We ran PET-MAD-S 1.6 (machine-learned potential) on Pt7Au2 [P-31m, trigonal] (remark: without LO-TO splitting) and found that its highest optical phonon frequency at Γ is 148 cm-1.

When the point defect Li_Cu in RuCu3Al8 [Pm-3m, cubic] (1/6 substitution) is calculated with HSEsol, the DOS near EF (about ±0.4 eV) is 0.341 states/eV per atom.

We ran HISS on the (010) surface plane of Na5InO4 [Pmmn, orthorhombic] (7.6 Å thick) and found that its computed bandgap energy is 3.25 eV.

When Hf3ZrTi2S4Se8 [P1, triclinic] is calculated with r²SCAN+D3(BJ) (remark: doubtful: the cell may not be fully relaxed), the directional harmonic mean hole mass ⟨1/mh*⟩⁻¹ is 0.543 mₑ.

We ran DFT-r2SCAN on the point defect Ge_Bi in LaBiO2Te [I4mm, tetragonal] (1/5 substitution) (remark: doubtful: the moment doesn't fit the electron count, so bands are partly filled on this k-mesh) and found that its net μ_spin per cell is 0.773 μB and its max. atomic spin moment ms is 0.148 μB.

We ran DFT-HSE06 on the (010) surface plane of Ba2Si [Pnma, orthorhombic] (10.5 Å thick) and found that its VBM depth below vacuum is 2.19 eV.

When YCu4 [I4/mmm] is calculated with r²SCAN-L, the DOS near EF (about ±0.2 eV) is 0.440 states/eV per atom.

When the point defect Rh_Ni (next to 7 Al, 1 Cu and 6 Ni) in Ni6CuAl5 [C2/m, monoclinic] (1/12 substitution) is calculated with HSEsol+SOC, the DOS near EF (about ±0.4 eV) is 0.376 states/eV per atom.

When Y2PtAs2 [P6_3mc, hexagonal] is calculated with DFT-r2SCAN, the V/N is 22.2 Å³/atom.

We ran DFT-PBEsol on SrMg5Te2Se4 [C2] and found that its V/N is 23.7 Å³/atom.

We ran BLYP+D3(BJ) on CsLiTeBr6 [P312, trigonal] and found that its computed bandgap energy is 2.30 eV.

We ran r²SCAN+rVV10 on the (100) surface plane of Si [C2/m, monoclinic] (H-passivated thin film, t = 12.0 Å) and found that its computed smallest direct gap is 1.221 eV. Experiment gives bulk Si (phase not stated) a smallest direct gap of 3.4 eV (4.2 K, at Γ point).

We ran DFT-r2SCAN on the point defect Sn_Ag^{×} (next to 2 Ag, 8 Pd and 2 Sn) in Pd6Ag5Sn [P2/m, monoclinic] (relative to the pure elements, supercell of 24 atoms) and found that its E_form is -0.99 eV.

When the point defect V_In^{×} in CaIn2Bi [P4/mmm, tetragonal] (relative to the pure elements, supercell of 32 atoms) is calculated with r²SCAN+D3(BJ) (remark: doubtful), the E_form is 0.51 eV.

We ran DFT-PBEsol on the (11-20) surface plane of RbScGeBr6 [P312, trigonal] (14.0 Å thick) and found that its mean NN distance is 2.666 Å, its slab thickness between the outermost nuclei is 13.14 Å and its shortest nearest-neighbor distance is 2.440 Å.

When the point defect In_Sn (site 1 of 2) in ZrSn3Se8 [P2/m, monoclinic] (1/9 substitution) is calculated with optPBE-vdW (remark: doubtful: it includes the strain energy of another functional's geometry), the substitution energy is 0.29 eV.

When W3SeS [Cmcm, orthorhombic] is calculated with optB88-vdW (remark: doubtful: it includes the strain energy of another functional's geometry), the alloy formation enthalpy from the I4/mmm parent compounds W3S2 and W3Se2 is 6.219 meV per atom.

We ran DFT-r2SCAN on the (010) surface plane of Fe4ZnGa [C2/m, monoclinic] (6.0 Å thick) and found that its work function φ is 4.71 eV.

When Al substituting for Ga in Zr4ZnGa [I422] (1 in 4) is calculated with DFT-PBEsol, the substitution energy is 0.50 eV.

We ran DFT-r2SCAN on V2Cr3MoMn6 [I4mm] (remark: doubtful: the cells may be in different spin or electronic states, so their differences needn't come from the stated change) and found that its crystal density is 8.204 g/cm3, its mean NN distance is 2.433 Å, its a-axis length is 4.007 Å, its unit cell dimension c is 17.23 Å, its mean interatomic distance between chromium and its 8 nearest neighbouring atoms is 2.455 Å and its mean interatomic distance between molybdenum and its 8 nearest neighbouring atoms is 2.516 Å.

When V substituting for Ti (site 1 of 2) in hexagonal BaTiO3 [P63/mmc] (1 in 6) is calculated with optB86b-vdW, the net μ_spin per cell is 1 μB and the max. atomic spin moment ms is 0.843 μB.

We ran BLYP on the point defect V_Ni^{×} in TaRhNi4 [F-43m, cubic] (24-atom host supercell) and found that its DOS near EF (about ±0.4 eV) is 1.200 states/eV per atom.

When Mg3VRh4 [P4/mmm] is calculated with PET-OMat-S (machine-learned potential), the bulk modulus K is 126 GPa.

We ran DFT-PBEsol on the (100) surface plane of Pb4SnSSe4 [I4/m, tetragonal] (14.3 Å thick) and found that its VBM depth below vacuum is 4.37 eV.

We ran DFT-HSE06 on Ga2AlN2P [Imm2, orthorhombic] and found that its computed bandgap energy is 1.03 eV.

We ran r²SCAN+D4 on the (001) surface of RbAuSeS2 [C2/c] (13.7 Å film) and found that its VBM depth below vacuum is 5.05 eV.

When the point defect V_Te^{×} (site 3 of 3) in HgZnSTe [P3m1, trigonal] (relative to the pure elements, supercell of 36 atoms) is calculated with DFT-PBEsol (remark: doubtful), the E_form is 0.72 eV.

When V3MnGa2C2 [P3m1] is calculated with vdW-DF-cx, the DOS near EF (about ±0.4 eV) is 0.605 states/eV per atom, the spin polarization near the Fermi level is 4.96 % and the max. atomic spin moment ms is 2.192 μB.

When Cd4HgTe5 [I-4m2, tetragonal] is calculated with MACE-MPA-0 (machine-learned potential) (remark: without LO-TO splitting), the highest optical phonon frequency at Γ is 150 cm-1.

When Zr2Pd9Cu [P4/mmm, tetragonal] is calculated with r²SCAN+D3(BJ)-ATM, the DOS near EF (about ±0.4 eV) is 0.584 states/eV per atom.

We ran DFT-PBEsol on the point defect Mo_Ti (14-fold site) in Ti3MnRh2 [P4/mmm, tetragonal] (1/12 substitution) and found that its substitution energy is 1.51 eV.

We ran r²SCAN+D3(BJ) on an ultrathin sheet of PdNb2S6 [C2/m, monoclinic] (N = 2 layers) and found that its work function φ is 5.73 eV.